compound  system  functional  remark  result
gas-phase reaction SnBr4 + H2O → SnBr3(OH) + HBr  -  transition-state theory on ωB97M(2)//PBE0-D3(BJ)  not checked against measurements; the barrier from the reactants' complex may be much higher  log10 of the pseudo-first-order rate constant in s⁻¹ at 100 Pa of co-reactant and 200 °C -5.5; log10 of the pseudo-first-order rate constant in s⁻¹ at 100 Pa of co-reactant and 300 °C -4.0; log10 of the pseudo-first-order rate constant in s⁻¹ at 100 Pa of co-reactant and 400 °C -2.8
MeSO3H adsorbed on amorphous SiO2 with 2.1 OSiMe3 and 2.1 OH per nm²  associative (non-dissociative) adsorption at 0.69 nm⁻²  ωB97M-V//r2SCAN+rVV10  not checked against measurements; distant slab atoms move, so it may depend on the cell's size; one small patch, and a learned potential made the glass; the surface is metastable, as it has a lower form  ΔE_ads (negative means binding) -0.99 eV
one molybdenum atom on an unsupported GaS monolayer with one sulfur vacancy on the upper side  adsorbed from below  r2SCAN+rVV10  -  Mo Bader charge 0.79 e; Hirshfeld magnetic moment of Mo 4.33 μ_B; net spin magnetization 4 μ_B; d_min(Mo–S) 2.57 Å
the gas-phase dissociative ionization e⁻ + OEt → HCHO + CH3⁺ + 2 e⁻  parent molecule: ethoxyl radical  ωB97M-V//ωB97X-D3(BJ)  not checked against measurements; a structure keeps a stray imaginary mode  thermodynamic threshold (T = 0 K) 10.34 eV